DFT results

O-site F dopant in a-InGaZnO₄ (3 K/ps quench), oxygen site, original nearest neighbors: Zn 1.98 Å, In 2.15 Å, In 2.17 Å, In 2.19 Å
functional: DD-PBE0
remark: a learned potential made the glass; not checked against measurements; one site in one model
Fermi level, counted upwards from the conduction band minimum, at which the ion takes two electrons and parts into a neutral O vacancy and a distant ion (charge +1): 0.45 eV